compound  case  functional  remark  result
cubic aluminum arsenide  interstitial silver diffusion, path: the lowest for long-range travel, charge +1  r2SCAN meta-GGA  a rival form or path lies close; not checked against measurements  ΔV_m (> 0 if the migration barrier rises under compression) 4.4 Å3; strain derivative of the migration barrier for biaxial strain in the (001) plane (tensile positive) -22 meV/%; (∂E_m/∂ε)_min over orientations, uniaxial stress along [110], tension positive -23 meV/%; largest (most positive) strain coefficient of the migration energy among orientations, under uniaxial tension along [110] 1 meV/%
A-lanthanum oxide  lanthanum-site germanium (Ge_La), charge -2, spin 1/2, about C1 symmetry, nucleus: O with 1 Ge at 1.94 Å and 3 La at 2.37 to 2.55 Å, 1.94 Å from the atom with the most spin  HSE06 hybrid DFT  this charge is never the stable one  smallest-magnitude principal value of the ¹⁷O hyperfine tensor 1.82 MHz; ¹⁷O A-tensor eigenvalue of intermediate magnitude 2.47 MHz; oxygen-17 hyperfine interaction tensor eigenvalue farthest from zero -27.8 MHz; core-polarization contribution to the ¹⁷O isotropic hyperfine coupling constant 7.88 MHz